Computed values

## ZnO (P42/mnm)
MACE-MPA-0 (machine-learned potential) results
formation energy: -1.54 eV/atom
experimental value: ZnO (zincite, P63mc): formation enthalpy = -348.3 kJ/mol, or -1.805 eV/atom (298 K)

## InGaSe2 (P3m1), sheet, 1 layer
optB86b-vdW results
remark: doubtful: it includes the strain energy of another functional's geometry
formation energy: -0.44 eV/atom

## Hf4TiS10 (C2/m), sheet, 1 layer
PET-OMAD-S+D3(BJ) (machine-learned potential) results
formation energy: -1.51 eV/atom

## CaIrO3 (Cmcm, orthorhombic)
PBEsol results
remark: doubtful: it includes the strain energy of another functional's geometry
formation energy: -1.75 eV/atom

## Si3GeC2O4 (C2, monoclinic), two-dimensional crystal, 1-layer slab
r²SCAN+D3(BJ) results
formation energy: -1.47 eV/atom

## Ge7SnSi2 (Imm2)
PET-OMat-S (machine-learned potential) results
formation energy: 0.04 eV/atom

## GeBiSbTe4 (Pm, monoclinic), two-dimensional crystal, 1-layer slab
rev-vdW-DF2 results
formation energy: -0.09 eV/atom

## Ti2InN3 (P-3m1, trigonal)
SevenNet-0 (machine-learned potential) results
formation energy: -0.99 eV/atom

## YB12 (Fm-3m)
PBE results
remark: doubtful: it includes the strain energy of another functional's geometry
formation energy: -0.25 eV/atom

## In3NP2 (P3m1, trigonal)
r²SCAN+rVV10 results
remark: doubtful: it includes the strain energy of another functional's geometry
formation energy: -0.12 eV/atom

## α-quartz BeF2
r²SCAN+rVV10 results
remark: doubtful: it includes the strain energy of another functional's geometry
formation energy: -3.53 eV/atom
experimental value: formation enthalpy = -1026.8 kJ/mol (quartz type, 298 K)

## Nb2RuWO8 (P-1, triclinic)
PBEsol results
remark: doubtful: it includes the strain energy of another functional's geometry
formation energy: -1.95 eV/atom

## ε-Ag3Sn (Pmmn)
PBE results
remark: doubtful: it includes the strain energy of another functional's geometry
formation energy: 0.00 eV/atom
experimental value: formation enthalpy = -16.8 kJ/mol, or -0.0435 eV/atom (298 K)

## SrCu2O3 (Cmmm)
PBEsol results
formation energy: -1.40 eV/atom

## cuprite Cu2O
r²SCAN results
remark: doubtful
formation energy: -0.51 eV/atom
experimental value: formation enthalpy = -169 kJ/mol, or -0.584 eV/atom (298 K)

## Sr3CdF8 (Pm-3m, cubic)
PBEsol results
formation energy: -3.50 eV/atom

## FePtNi6 (Fm-3m)
PET-OMat-S (machine-learned potential) results
formation energy: -0.07 eV/atom

## NaBiSSe (R3m, rhombohedral)
PBEsol results
formation energy: -0.75 eV/atom

## K2TiF6 (P-3m1, trigonal)
LDA results
remark: doubtful: it includes the strain energy of another functional's geometry
formation energy: -3.47 eV/atom

## Mo2SSe2Te (P2_1/m, monoclinic)
r²SCAN+D3(BJ) results
formation energy: -0.70 eV/atom

## Ta2ZnS4 (P-3m1), sheet, 1 layer
LDA results
remark: doubtful: it includes the strain energy of another functional's geometry
formation energy: -1.03 eV/atom

## ZnGeCl6 (C2), sheet, 1 layer
rev-vdW-DF2 results
formation energy: -0.97 eV/atom

## ordered InSe0.5S0.5 (P-3m1, trigonal)
optB86b-vdW results
remark: doubtful: it includes the strain energy of another functional's geometry
formation energy: -0.54 eV/atom

## NaLiTaNbO6 (R3, rhombohedral)
revPBE results
remark: doubtful: it includes the strain energy of another functional's geometry
formation energy: -2.52 eV/atom